- IrRu8 (C2/m): r2SCAN meta-GGA average DOS within approximately ±0.4 eV of the Fermi level 0.992 states/eV per atom